First-principles data

reaction Ni(acac)2(g) + 5 Al(CH3)3(g) + 2 H2(g) → NiAl3(s) + 2 AlH2(acac)(g) + 15 CH3(g), acac: acetylacetonate
functional: rev-vdW-DF2
remark: this method missed its lab check, putting depositions too far uphill
electronic reaction energy: 22.50 eV
reaction free energy with each gas at 1 bar (200 °C): 15.36 eV
reaction free energy with each gas at 1 bar (300 °C): 14.13 eV
reaction free energy with each gas at 1 bar (400 °C): 12.93 eV

the reaction Ni(Me-amd)2(g) → Ni(s) + 2 C2H4(g) + 4 HCN(g) + 3 H2(g), Me-amd: N,N'-dimethylacetamidinate
functional: r2SCAN+rVV10//rev-vdW-DF2
remark: this method missed its lab check, putting depositions too far uphill
electronic reaction energy: 7.88 eV
reaction free energy with each gas at 1 bar (200 °C): 1.30 eV
reaction free energy with each gas at 1 bar (300 °C): 0.16 eV
reaction free energy with each gas at 1 bar (400 °C): -0.99 eV

the reaction 1/3 [CuCl]3(g) + 1/2 CH3CH(CH3)OH(g) → Cu(s) + 1/2 CH3C(CH3)O(g) + HCl(g)
functional: r2SCAN+rVV10//rev-vdW-DF2
remark: this method missed its lab check, putting depositions too far uphill
electronic reaction energy: 0.09 eV
reaction free energy with each gas at 1 bar (200 °C): -0.44 eV
reaction free energy with each gas at 1 bar (300 °C): -0.53 eV
reaction free energy with each gas at 1 bar (400 °C): -0.62 eV

reaction Rh(EtCp)(chd)(g) + 14 H2O(g) → Rh(s) + C6H6(g) + 7 CO2(g) + 39/2 H2(g), chd: 1,3-cyclohexadiene
functional: rev-vdW-DF2
remark: this method missed its lab check, putting depositions too far uphill
electronic reaction energy: 6.53 eV
reaction free energy with each gas at 1 bar (200 °C): -3.52 eV
reaction free energy with each gas at 1 bar (300 °C): -4.89 eV
reaction free energy with each gas at 1 bar (400 °C): -6.31 eV

reaction Ru(acac)3(g) + 4 Al(CH3CH(CH2)CH3)3(g) → RuAl(s) + 3 Al(CH3CH(CH2)CH3)2(acac)(g) + 6 CH3C(CH2)CH3(g) + 3 H2(g), acac: acetylacetonate
functional: rev-vdW-DF2
remark: this method missed its lab check, putting depositions too far uphill
electronic reaction energy: -4.15 eV
reaction free energy with each gas at 1 bar (200 °C): -9.73 eV
reaction free energy with each gas at 1 bar (300 °C): -10.72 eV
reaction free energy with each gas at 1 bar (400 °C): -11.71 eV

the reaction Ni(iPr-dad)2(g) + AlH3(N(CH3)3)(g) → NiAl(s) + 2 iPr-dad(g) + N(CH3)3(g) + 3/2 H2(g), iPr-dad: 1,4-diisopropyl-1,4-diazabutadiene
functional: optB88-vdW//rev-vdW-DF2
remark: this method missed its lab check, putting depositions too far uphill
electronic reaction energy: -0.13 eV
reaction free energy with each gas at 1 bar (200 °C): -2.17 eV
reaction free energy with each gas at 1 bar (300 °C): -2.57 eV
reaction free energy with each gas at 1 bar (400 °C): -2.96 eV

reaction RuCp2(g) + 15/2 O3(g) → Ru(s) + 10 CO2(g) + 5/2 H2(g) + 5/2 H2O(g)
functional: rev-vdW-DF2
remark: this method missed its lab check, putting depositions too far uphill
electronic reaction energy: -56.53 eV
reaction free energy with each gas at 1 bar (200 °C): -60.71 eV
reaction free energy with each gas at 1 bar (300 °C): -61.57 eV
reaction free energy with each gas at 1 bar (400 °C): -62.43 eV

the reaction Ti(CH3)2Cp2(g) + 4 SiH2I2(g) → TiSi(s) + SiI4(g) + 6 C2H4(g) + 2 SiI2(g)
functional: rev-vdW-DF2
remark: this method missed its lab check, putting depositions too far uphill
electronic reaction energy: 3.42 eV
reaction free energy with each gas at 1 bar (200 °C): 0.63 eV
reaction free energy with each gas at 1 bar (300 °C): -0.01 eV
reaction free energy with each gas at 1 bar (400 °C): -0.63 eV

reaction Cu(hfac)(vtms)(g) + 2 Al(CH3)3(g) + 2 H2(g) → CuAl(s) + Al(hfac)(CH3)2(g) + vtms(g) + 4 CH4(g), hfac: hexafluoroacetylacetonate, vtms: vinyltrimethylsilane, SiC5H12
functional: optB88-vdW//rev-vdW-DF2
remark: this method missed its lab check, putting depositions too far uphill
electronic reaction energy: -4.90 eV
reaction free energy with each gas at 1 bar (200 °C): -4.85 eV
reaction free energy with each gas at 1 bar (300 °C): -4.91 eV
reaction free energy with each gas at 1 bar (400 °C): -4.96 eV

deposition of MoSi2(s) from MoO2Br2(g) and 8/3 SiH3CH3(g) releasing 2/3 SiBr3CH3(g), 2 CO(g) and 7 H2(g)
functional: RPBE//rev-vdW-DF2
remark: this method missed its lab check, putting depositions too far uphill
electronic reaction energy: 2.81 eV
reaction free energy with each gas at 1 bar (200 °C): -1.09 eV
reaction free energy with each gas at 1 bar (300 °C): -1.75 eV
reaction free energy with each gas at 1 bar (400 °C): -2.42 eV

reaction Co(Me-amd)2(g) + 4 O2(g) → Co(s) + 4 CO2(g) + 4 HCN(g) + 7 H2(g), Me-amd: N,N'-dimethylacetamidinate
functional: optB88-vdW//rev-vdW-DF2
remark: this method missed its lab check, putting depositions too far uphill
electronic reaction energy: -9.57 eV
reaction free energy with each gas at 1 bar (200 °C): -17.24 eV
reaction free energy with each gas at 1 bar (300 °C): -18.51 eV
reaction free energy with each gas at 1 bar (400 °C): -19.80 eV

reaction 5 TiF4(g) + 112/9 SiCl4(g) + 16 H2(g) → Ti5Si3(s) + 80/9 SiCl2F2(g) + 5/9 SiF4(g) + 32 HCl(g)
functional: RPBE//rev-vdW-DF2
remark: this method missed its lab check, putting depositions too far uphill
electronic reaction energy: 21.28 eV
reaction free energy with each gas at 1 bar (200 °C): 15.02 eV
reaction free energy with each gas at 1 bar (300 °C): 13.68 eV
reaction free energy with each gas at 1 bar (400 °C): 12.34 eV

the reaction Pt(CH3)2(cod)(g) + 10 N2H4(g) → Pt(s) + 10 HCN(g) + 9 H2(g) + 10 NH3(g), cod: 1,5-cyclooctadiene
functional: RPBE//rev-vdW-DF2
remark: this method missed its lab check, putting depositions too far uphill
electronic reaction energy: 0.63 eV
reaction free energy with each gas at 1 bar (200 °C): -14.84 eV
reaction free energy with each gas at 1 bar (300 °C): -17.43 eV
reaction free energy with each gas at 1 bar (400 °C): -20.06 eV

reaction Ni(iPr-dad)2(g) + 2 H2(g) + 2 SiH4(g) → NiSi2(s) + 8 C2H4(g) + 4 NH3(g), iPr-dad: 1,4-diisopropyl-1,4-diazabutadiene
functional: r2SCAN+rVV10//rev-vdW-DF2
remark: this method missed its lab check, putting depositions too far uphill
electronic reaction energy: 1.61 eV
reaction free energy with each gas at 1 bar (200 °C): -3.95 eV
reaction free energy with each gas at 1 bar (300 °C): -5.16 eV
reaction free energy with each gas at 1 bar (400 °C): -6.35 eV

overall reaction TiF4 (g) + 6SiH3Cl (g) → TiSi2 (s) + SiF4 (g) + 3SiH2Cl2 (g) + 6H2 (g)
functional: rev-vdW-DF2
remark: this method missed its lab check, putting depositions too far uphill
electronic reaction energy: -1.76 eV
reaction free energy with each gas at 1 bar (200 °C): -3.04 eV
reaction free energy with each gas at 1 bar (300 °C): -3.28 eV
reaction free energy with each gas at 1 bar (400 °C): -3.53 eV

the reaction Co(iPr-dad)2(g) + 3/2 Al(CH3)2Cl(g) → CoAl(s) + 1/2 AlCl3(g) + 13/6 CH3CHCH2(g) + 5/2 C2H4(g) + 4 HCN(g) + 7/2 CH4(g), iPr-dad: 1,4-diisopropyl-1,4-diazabutadiene
functional: RPBE//rev-vdW-DF2
remark: this method missed its lab check, putting depositions too far uphill
electronic reaction energy: 2.89 eV
reaction free energy with each gas at 1 bar (200 °C): -5.33 eV
reaction free energy with each gas at 1 bar (300 °C): -6.87 eV
reaction free energy with each gas at 1 bar (400 °C): -8.39 eV

the reaction ZrCp2Cl2(g) + 17/2 SiH2Cl2(g) → ZrSi2(s) + 13/2 SiCl2(g) + 5 C2H4(g) + 1/2 H2(g) + 6 HCl(g)
functional: optB88-vdW//rev-vdW-DF2
remark: this method missed its lab check, putting depositions too far uphill
electronic reaction energy: 15.50 eV
reaction free energy with each gas at 1 bar (200 °C): 9.23 eV
reaction free energy with each gas at 1 bar (300 °C): 7.93 eV
reaction free energy with each gas at 1 bar (400 °C): 6.64 eV

reaction W(C6H6)2(g) + 3 N2H4(g) → W(s) + C6H6(g) + 6 HCN(g) + 6 H2(g)
functional: r2SCAN+rVV10//rev-vdW-DF2
remark: this method missed its lab check, putting depositions too far uphill
electronic reaction energy: 5.52 eV
reaction free energy with each gas at 1 bar (200 °C): -2.40 eV
reaction free energy with each gas at 1 bar (300 °C): -3.70 eV
reaction free energy with each gas at 1 bar (400 °C): -5.01 eV

the reaction Ir(MeCp)(chd)(g) + 9/4 N2H4(g) → Ir(s) + C6H6(g) + 9/2 HCN(g) + 15/4 H2(g) + 3/2 CH4(g), chd: 1,3-cyclohexadiene
functional: r2SCAN+rVV10//rev-vdW-DF2
remark: this method missed its lab check, putting depositions too far uphill
electronic reaction energy: 3.60 eV
reaction free energy with each gas at 1 bar (200 °C): -2.85 eV
reaction free energy with each gas at 1 bar (300 °C): -3.93 eV
reaction free energy with each gas at 1 bar (400 °C): -5.02 eV

the reaction HfI4(g) + 2 SiH4(g) → HfSi2(s) + 2 H2(g) + 4 HI(g)
functional: r2SCAN+rVV10//rev-vdW-DF2
remark: this method missed its lab check, putting depositions too far uphill
electronic reaction energy: 3.18 eV
reaction free energy with each gas at 1 bar (200 °C): 1.36 eV
reaction free energy with each gas at 1 bar (300 °C): 1.03 eV
reaction free energy with each gas at 1 bar (400 °C): 0.68 eV

reaction of 5 Mo(C6H6)2 with one Si3H8, both gaseous, to give solid Mo5Si3 plus 10 C6H6 and 4 H2 in the gas phase
functional: r2SCAN+rVV10//rev-vdW-DF2
remark: this method missed its lab check, putting depositions too far uphill
electronic reaction energy: -11.30 eV
reaction free energy with each gas at 1 bar (200 °C): -16.57 eV
reaction free energy with each gas at 1 bar (300 °C): -17.64 eV
reaction free energy with each gas at 1 bar (400 °C): -18.70 eV

reaction Mo(C6H6)2(g) → Mo(s) + C6H6(g) + 3 C2H2(g)
functional: rev-vdW-DF2
remark: this method missed its lab check, putting depositions too far uphill
electronic reaction energy: 5.68 eV
reaction free energy with each gas at 1 bar (200 °C): 2.89 eV
reaction free energy with each gas at 1 bar (300 °C): 2.36 eV
reaction free energy with each gas at 1 bar (400 °C): 1.83 eV

reaction 5 Al(CH3CH(CH2)CH3)3(g) + TiI4(g) → TiAl(s) + 4 Al(CH3CH(CH2)CH3)2I(g) + 7 CH3C(CH2)CH3(g) + 7/2 H2(g)
functional: RPBE//rev-vdW-DF2
remark: this method missed its lab check, putting depositions too far uphill
electronic reaction energy: 2.40 eV
reaction free energy with each gas at 1 bar (200 °C): -4.77 eV
reaction free energy with each gas at 1 bar (300 °C): -6.06 eV
reaction free energy with each gas at 1 bar (400 °C): -7.35 eV

the reaction Ru(acac)2(CO)2(g) + 4 Al(CH3)2Cl(g) + 2 H2(g) → RuAl2(s) + 2 Al(CH3)Cl2(g) + CH3CCC(CH3)O(g) + CH3CHO(g) + CH3CCH(g) + 2 CO(g) + 6 CH3(g) + 2 H2O(g), acac: acetylacetonate
functional: optB88-vdW//rev-vdW-DF2
remark: this method missed its lab check, putting depositions too far uphill
electronic reaction energy: 15.17 eV
reaction free energy with each gas at 1 bar (200 °C): 8.65 eV
reaction free energy with each gas at 1 bar (300 °C): 7.42 eV
reaction free energy with each gas at 1 bar (400 °C): 6.21 eV